First-principles data

D023 ZrAl3 [I4/mmm], neutral Zr-on-Al antisite (site 1 of 3), 40-atom cell, Al-rich by PET-OMAD-S (machine-learned potential) -> formation energy 3.56 eV
ordered Mo₀.₅W₀.₅S₂, v_{W}[0] in a sheet, 36-atom cell, from the pure elements by PBE (remark: doubtful: it includes the strain energy of another functional's geometry) -> formation energy 7.05 eV
GeSi5N8 [Pm], neutral N vacancy (site 4 of 8), 28-atom cell, from the pure elements by MACE-MPA-0 (machine-learned potential) -> formation energy 2.85 eV
tetragonal Pb₂TiNbO₆ [P4/mmm], Oᵢ[0], 30-atom cell, from the pure elements by PBE (remark: doubtful: it includes the strain energy of another functional's geometry) -> formation energy -1.33 eV
trigonal Ca₂AsCl [P3m1], Cl_{As}[0], under +1.5% of biaxial strain in the (0001) plane (on the ordered crystal's own axes), 36-atom cell, from the pure elements by PBEsol (remark: doubtful) -> formation energy 0.12 eV
rhombohedral Hf₃NbC₄ [R-3m], v_{Nb}[0], 32-atom cell, from the pure elements by PBE -> formation energy 7.21 eV
t-tellurium, Oᵢ[0], 27-atom cell, from the pure elements by PBEsol (remark: doubtful) -> formation energy -0.72 eV
rhombohedral ZnSnN₂ (zinc tin nitride) [R3m], v_{Zn}[0], 28-atom cell, from the pure elements by LDA (remark: doubtful: it includes the strain energy of another functional's geometry) -> formation energy 4.76 eV